Calculated properties

alpha-Al2O3 (#167), Hf–Ca defect pair (Hf_Al–Ca_Al), ground-state structure at each charge state q by r²SCAN (remark: the supercell may bias an open shell's anisotropy; not checked against measurements) => slope of the formation energy with tensile biaxial strain in the (001) plane (charge -1, Fermi level at the valence band top) -856 meV/%, slope of the formation energy with tensile strain under uniaxial stress along [100] (charge -1, Fermi level at the valence band top) -302 meV/%
amorphous HfO2 with 6.7 F atoms/nm², Cl atom (in Cl5Si2; bonded to Si, and to Hf of the surface) of reacted Si2Cl6 (split into Cl5FSi2 (with F from the slab, on Hf) and Cl (on Hf)), coverage 0.84 × 10¹⁴ cm⁻² by HSE06 ΔSCF on r2SCAN+rVV10 geometries (remark: its lab check passed, but had no case like this; one small patch, and a learned potential made the glass; the surface is metastable, as it has a lower form; other products may be lower) => core-level Cl 2p3/2 binding energy (from the vacuum level of the adsorbate-free surface, calibrated to one measured line) 206.54 eV
Si(100)-(2×1), with one NH2 and one H on each dimer, and every NH2 on the same side of the row, F atom (in F4S, which has no bond to the surface; bonded to S; accepting an H bond from N; one of 2 alike) of reacted SF6 (split into F4S (with no bond to the surface) and 2 × F (on Si)), coverage 0.85 per nm² by HSE06 ΔSCF on r2SCAN+rVV10 geometries (remark: its lab check passed, but had no case like this; other products may be lower) => core-level F 1s binding energy (from the vacuum level of the adsorbate-free surface, calibrated to one measured line) 690.30 eV
CH3CH(CH3)OH on Rh(111) in the presence of preadsorbed EtCp (1.9 ligands/nm²), periodic surface cell of 1.57 square nanometres by optB88-vdW//rev-vdW-DF2 (remark: the same calculation in rev-vdW-DF2 missed its lab check on clean surfaces; the clean surface's cell may differ in width; it binds differently on the clean surface) => change in adsorption energy from the clean surface (positive if weaker) 0.07 eV
diamond-cubic Ge (Fd-3m), interstitial F next to interstitial F, at the measured lattice, charge 0, C2h symmetry, atom: one of the defect's two F, with 2 Ge and 1 F as neighbours by r²SCAN (remark: the cell may be too small) => single-atom (Einstein) wavenumber (stiffest axis, with all other atoms held) 337 cm-1, single-atom (Einstein) wavenumber (middle axis, with all other atoms held) 331 cm-1, single-atom (Einstein) wavenumber (softest axis, with all other atoms held) 121 cm-1
a-InZnO (In:Zn = 2:1), O atom (bonded to 3 In; 3.09 Å from the defect) at interstitial H (charge +1; as a hydroxyl; nearest metals In at 2.6 Å, In at 2.6 Å, In at 2.9 Å, In at 3.4 Å and In at 3.5 Å) by HSE06 on r2SCAN geometries (remark: such values missed their lab check; a learned potential made the glass; the sign means little, as η is near 1) => quadrupole coupling C_Q of ¹⁷O -2.09 MHz
cyclo[CH(O)CHCHCHCHCH]* → cyclo[CCHCHCH(O)CHCH]* + H* on Ir(100) by RPBE//rev-vdW-DF2 => activation barrier from the adsorbed reactant 0.64 eV
orthorhombic Mo2C (#60), Sn substitutional on Mo (Sn_Mo), Δμ_i ≤ 0 and vacancy E_f ≥ 0 as the only bounds on the rich limits, no limits from other compounds by optB86b-vdW on r2SCAN geometries (remark: not checked against measurements) => solution energy (Mo-rich, Sn from bulk Sn) 3.12 eV, solution energy (C-rich, Sn from bulk Sn) 2.84 eV